DFT results

Within r²SCAN, Ir2O3 (P-1) is found to have a mean atomic volume of 11.1 Å3/atom.
Within r2SCAN+rVV10, CoTi2Te5 (P-1) is found to have a mean atomic volume of 24.7 Å3/atom.
Within r2SCAN+U, Tl2NiGeO5 (C2/m) is found to have a mean atomic volume of 13.7 Å3/atom.
Within r²SCAN, Cu3Zn2O5 (P-1) is found to have a mean atomic volume of 11.3 Å3/atom.
Within r²SCAN, Zn3SnO5 (P63/mmc) (no spin) is found to have a mean atomic volume of 12.1 Å3/atom.
Ba2Mn2O5 (I41/amd) was studied in r²SCAN, where its mean atomic volume equals 16.3 Å3/atom.
Within r²SCAN, Mn2Co4SiAs (P4/mmm) is found to have a mean atomic volume of 11.3 Å3/atom.
GeC (C2/m) was studied in r2SCAN+rVV10, where its mean atomic volume equals 16.1 Å3/atom.